Computed values

C4H4N6 (#43) by r2SCAN+rVV10 -> electrons per atom (filled shells, C 2p) 2.8, band centre from the valence band top (filled shells, C 2p) -4.33 eV, electrons per atom (filled shells, H 1s) 0.7, band centre from the valence band top (filled shells, H 1s) -6.04 eV, electrons per atom (filled shells, N 2p) 3.1, band centre from the valence band top (filled shells, N 2p) -4.11 eV
NbRhGa (#189) by r²SCAN -> electrons per atom (filled shells, Ga 4p) 2.3, band centre from the Fermi level (filled shells, Ga 4p) -3.56 eV
BaSrYBiO6 (#216) by r²SCAN -> electrons per atom (filled shells, Ba 5p) 5.9, band centre from the valence band top (filled shells, Ba 5p) -10.74 eV, electrons per atom (filled shells, Y 4d) 1.4, band centre from the valence band top (filled shells, Y 4d) -2.26 eV, electrons per atom (filled shells, Bi 6s) 0.9, band centre from the valence band top (filled shells, Bi 6s) -8.15 eV
Cs2RbTaTe4 (#121) by r2SCAN+rVV10 -> electrons per atom (filled shells, Te 5s) 1.8, band centre from the valence band top (filled shells, Te 5s) -9.86 eV, electrons per atom (filled shells, Te 5p) 4.8, band centre from the valence band top (filled shells, Te 5p) -1.22 eV
Na2Au2SeS (#38) by r²SCAN -> electrons per atom (filled shells, Au 5d) 9.6, band centre from the valence band top (filled shells, Au 5d) -3.35 eV, electrons per atom (filled shells, Se 4p) 4.9, band centre from the valence band top (filled shells, Se 4p) -2.53 eV, electrons per atom (filled shells, S 3p) 4.9, band centre from the valence band top (filled shells, S 3p) -2.79 eV
BaAuScTe2Se (#63) by r2SCAN+rVV10 -> electrons per atom (filled shells, Te 5s) 1.8, band centre from the valence band top (filled shells, Te 5s) -11.29 eV, electrons per atom (filled shells, Te 5p) 4.9, band centre from the valence band top (filled shells, Te 5p) -2.75 eV, electrons per atom (filled shells, Se 4p) 5.0, band centre from the valence band top (filled shells, Se 4p) -3.35 eV
FePd8Zn2 (#71) by r²SCAN -> electrons per atom (filled shells, Fe 3d) 6.3, band centre from the Fermi level (filled shells, Fe 3d) -4.09 eV, electrons per atom (filled shells, Pd 4d) 9.4, band centre from the Fermi level (filled shells, Pd 4d) -2.58 eV, electrons per atom (filled shells, Zn 3d) 10, band centre from the Fermi level (filled shells, Zn 3d) -6.96 eV
Ca3Y3ScS8 (#166) by r²SCAN -> electrons per atom (filled shells, Y 4d) 2.0, electrons per atom (filled shells, Sc 3d) 1.7, electrons per atom (filled shells, S 3p) 5.0, band centre from the Fermi level (filled shells, S 3p) -4.64 eV
Ag5In2Ga4 (#12) by r²SCAN -> electrons per atom (filled shells, Ag 4d) 9.8, band centre from the Fermi level (filled shells, Ag 4d) -5.17 eV, electrons per atom (filled shells, In 5s) 1.2, band centre from the Fermi level (filled shells, In 5s) -5.51 eV, electrons per atom (filled shells, In 5p) 2.1, band centre from the Fermi level (filled shells, In 5p) -3.68 eV
CsSi3As3 (#55) by r2SCAN+rVV10 -> electrons per atom (filled shells, Cs 5p) 6.0, band centre from the valence band top (filled shells, Cs 5p) -8.90 eV, electrons per atom (filled shells, Si 3p) 2.6, electrons per atom (filled shells, As 4s) 1.6, band centre from the valence band top (filled shells, As 4s) -10.37 eV, electrons per atom (filled shells, As 4p) 3.7
TiTa3N4 (#221) by r²SCAN -> electrons per atom (filled shells, Ti 3d) 2.6, band centre from the Fermi level (filled shells, Ti 3d) -3.61 eV, electrons per atom (filled shells, Ta 5d) 3.3, band centre from the Fermi level (filled shells, Ta 5d) -4.97 eV, electrons per atom (filled shells, N 2p) 4.2, band centre from the Fermi level (filled shells, N 2p) -6.75 eV
BaRhZn2Ga (#123) by r²SCAN -> electrons per atom (filled shells, Ga 4s) 1.5, band centre from the Fermi level (filled shells, Ga 4s) -6.31 eV, electrons per atom (filled shells, Ga 4p) 2.7, band centre from the Fermi level (filled shells, Ga 4p) -2.45 eV
Ba2BiNbO6 (#148) by r²SCAN -> electrons per atom (filled shells, Ba 5p) 5.9, band centre from the valence band top (filled shells, Ba 5p) -11.98 eV, electrons per atom (filled shells, Bi 6s) 1.7, band centre from the valence band top (filled shells, Bi 6s) -8.50 eV, electrons per atom (filled shells, Bi 6p) 1.3, band centre from the valence band top (filled shells, Bi 6p) -4.76 eV
Pd3Ag6Au2 (P-1) by r²SCAN -> electrons per atom (filled shells, Pd 4d) 9.5, band centre from the Fermi level (filled shells, Pd 4d) -2.10 eV, electrons per atom (filled shells, Ag 4d) 9.9, band centre from the Fermi level (filled shells, Ag 4d) -4.52 eV, electrons per atom (filled shells, Au 5d) 9.8, band centre from the Fermi level (filled shells, Au 5d) -4.27 eV
ZrTi2SnC (#123) by r²SCAN -> electrons per atom (filled shells, Zr 4d) 3.2, band centre from the Fermi level (filled shells, Zr 4d) -2.65 eV, electrons per atom (filled shells, Ti 3d) 2.8, band centre from the Fermi level (filled shells, Ti 3d) -2.11 eV, electrons per atom (filled shells, Sn 5s) 1.3, band centre from the Fermi level (filled shells, Sn 5s) -8.50 eV
Mg2UMoO6 (#146) by r2SCAN+U -> electrons per atom (filled shells, U 6d) 1.6, band centre from the valence band top (filled shells, U 6d) -4.69 eV, electrons per atom (filled shells, U 5f) 2.6, band centre from the valence band top (filled shells, U 5f) -1.77 eV, electrons per atom (filled shells, Mo 4d) 4.0, band centre from the valence band top (filled shells, Mo 4d) -2.57 eV